SnCaN2 (R-3m)
functional: r2SCAN+rVV10
ΔE_f: -0.70 eV/atom

PbGa2SiS6 (P1)
functional: r2SCAN+rVV10
ΔE_f: -0.76 eV/atom

Re3NaO9 (P-3m1)
functional: r²SCAN
ΔE_f: -1.82 eV/atom

Hg4Pd (Im-3m)
functional: r²SCAN
ΔE_f: -0.13 eV/atom